- monoclinic ZnMg2S3 [Cc], T/K = 600: r2SCAN meta-GGA 50% thermal conductivity accumulation frequency at 100 nm grain size 68 cm-1, 90% thermal conductivity accumulation frequency at 100 nm grain size 156 cm-1
- orthorhombic Cu2NaO2 [Pnma], T/K = 300: r2SCAN meta-GGA 3rd-order/2nd-order force ratio in percent for thermal displacements with classical statistics 22, percentage contribution of four-phonon processes to the scattering of heat-carrying phonons 10, off-diagonal contribution to lattice thermal conductivity in percent 3
- Zn5Se4S [P3m1]: r2SCAN meta-GGA average energy of the polar longitudinal-optic modes 33 meV
- triclinic NiBaP2O7 [P-1], T/K = 300: r²SCAN+U 3rd-order/2nd-order force ratio in percent for thermal displacements with classical statistics 13, percentage contribution of four-phonon processes to the scattering of heat-carrying phonons 14, off-diagonal contribution to lattice thermal conductivity in percent 9
- orthorhombic LaB2O4F [Pbca]: r2SCAN meta-GGA lattice vibrational free energy at 50 K 100 meV/atom, lattice vibrational free energy at 100 K 98 meV/atom, lattice vibrational free energy at 200 K 89 meV/atom, lattice vibrational free energy at 298 K 74 meV/atom, lattice vibrational free energy at 600 K -3 meV/atom, lattice vibrational free energy at 1000 K -155 meV/atom
- monoclinic W2AlNaO8 [C2/c], T/K = 300: r2SCAN meta-GGA 3rd-order/2nd-order force ratio in percent for thermal displacements with classical statistics 14, percentage contribution of four-phonon processes to the scattering of heat-carrying phonons 23, off-diagonal contribution to lattice thermal conductivity in percent 25
- monoclinic Mn3As2O8 [P2_1/c]: r²SCAN+U root-mean-square displacement of Mn along one axis at 298 K 0.102 angstrom, root-mean-square displacement of As along one axis at 298 K 0.078 angstrom, root-mean-square displacement of O along one axis at 298 K 0.106 angstrom
- orthorhombic Al2Sr5F16 [Ccce]: r2SCAN meta-GGA (remark: has imaginary modes) static dielectric constant ε0 8
- monoclinic ordered In0.25Ga0.75N [Cm]: r2SCAN meta-GGA (remark: signs depend on the cell's orientation) piezo coefficient d11 0.8 pC/N, piezo coefficient d12 -0.8 pC/N, piezo coefficient d13 -0.4 pC/N, piezo coefficient d15 5.9 pC/N, piezo coefficient d24 -5.3 pC/N, piezo coefficient d26 -2.1 pC/N
- tetragonal Bi2Ba4O [I4mm]: HSE06 with spin–orbit coupling undoped thermopower at 300 K with ∇T along a 130 μV/K, undoped thermopower at 600 K with ∇T along a 88 μV/K, undoped thermopower at 900 K with ∇T along a 62 μV/K, intrinsic Seebeck coefficient along the c axis at 300 K -452 μV/K, intrinsic Seebeck coefficient along the c axis at 600 K -372 μV/K, intrinsic Seebeck coefficient along the c axis at 900 K -319 μV/K
- trigonal Bi2LaLi3 [P-3m1], T/K = 300: r2SCAN meta-GGA 50% thermal conductivity accumulation frequency 42 cm-1, 90% thermal conductivity accumulation frequency 73 cm-1
- triclinic NbRbO3, T/K = 300: r2SCAN meta-GGA lattice thermal conductivity (κl) along [100] 1.2 W/m-K, lattice thermal conductivity κl in the b direction 0.56 W/m-K, phonon thermal conductivity parallel to c 0.46 W/m-K
- monoclinic PbAs2O4 [P2_1/c], T/K = 600: r2SCAN meta-GGA 3rd-order/2nd-order force ratio in percent for thermal displacements with classical statistics 23, percentage contribution of four-phonon processes to the scattering of heat-carrying phonons 26, off-diagonal contribution to lattice thermal conductivity in percent 44
- trigonal Mo3Se4S2 [P3m1], electrons in the conduction band: HSE06 with spin–orbit coupling highest power factor normalised by the relaxation time at 300 K 5.8 ×10¹⁰ W/(m K² s), highest power factor normalised by the relaxation time at 600 K 11 ×10¹⁰ W/(m K² s), highest power factor normalised by the relaxation time at 900 K 14 ×10¹⁰ W/(m K² s)
- monoclinic Ag2SiSe3 [P2_1/c]: r2SCAN meta-GGA r.m.s. amplitude of vibration of silver parallel to the a axis at 298 K 0.176 angstrom, root-mean-square displacement of silver atoms along b at 298 K 0.171 angstrom, Ag c-axis RMS displacement at 298 K 0.219 angstrom, r.m.s. amplitude of vibration of silicon parallel to the a axis at 298 K 0.114 angstrom, root-mean-square displacement of silicon atoms along b at 298 K 0.113 angstrom, Si c-axis RMS displacement at 298 K 0.118 angstrom
- tetragonal InBaGeF [P4/nmm]: r²SCAN+rVV10 (remark: may be too low, without LO-TO splitting) maximum phonon frequency 270 cm-1
- monoclinic WTe3O12 [P2]: r2SCAN meta-GGA k²_max (thickness-shear mode) 3.6 %, highest e31,f under substrate clamping 0.42 C/m², largest energy harvesting figure of merit e31,f²/ε 2.1 GPa
- monoclinic TiBaGeO5 [C2/c]: r2SCAN meta-GGA (remark: has imaginary modes) high-frequency dielectric constant 4.48, refractive index 2.12, linear birefringence 0.217, reflectance R (hν < Eg) 0.128, αel 14.0 Å³ per formula unit, highest polar LO phonon frequency 806 cm-1
- RbNd2CuS4 [Cmcm], at 600 K: r2SCAN meta-GGA 3rd-order/2nd-order force ratio in percent for thermal displacements with classical statistics 30, percentage contribution of four-phonon processes to the scattering of heat-carrying phonons 21, off-diagonal contribution to lattice thermal conductivity in percent 18
- orthorhombic Cu2BaTe2 [Pnma]: r²SCAN+rVV10 and r²SCAN strongest infrared line wavenumber 133 cm-1, IR intensity of the most intense mode 90.2 km/mol, total infrared intensity 520 km/mol, highest polar LO phonon frequency 173 cm-1
- NaP4N7 [C2/c]: r2SCAN meta-GGA average self-force constant of Na 42 N/m, average self-force constant of P 795 N/m, average self-force constant of N 482 N/m
- MnGaSe3 [Cmc21], at 600 K: r²SCAN+rVV10 (remark: metallic, and in good metals electrons carry most of the heat; the lattice part leaves out scattering by electrons, so may be too high) intragranular κ_lat along the a axis (grain size 100 nm) 2.4 W/m-K, lattice thermal conductivity κL of an individual 100 nm crystallite along the b axis 0.28 W/m-K, lattice thermal conductivity along the c axis within a single 100 nm grain 1.8 W/m-K
- Cu3Ta7O19 [P63/m], Cu 2p core level, reference: copper, in space group 225: r2SCAN meta-GGA VBM-referenced binding energy (BE) 932.08 eV, chemical shift of the core level -0.62 eV, initial-state CLS -2.04 eV, final-state contribution to the core-level shift 1.42 eV
- tetragonal LaSF [P4/nmm]: r²SCAN with spin–orbit coupling σ/τ (undoped, 900 K) 7.4e-05 ×10¹⁸ per Ω m s